Simulation summary

compound  case  method  remark  zinc-67 quadrupolar coupling C_Q [MHz]
InGaZnO4 (amorphous, low density, 5.53 g/cm³)  Zn atom (bonded to 4 O at 1.93 to 2.05 Å), pristine structure from quench run 5  r2SCAN with semicore states  such values missed their lab check; a learned potential made the glass  20.5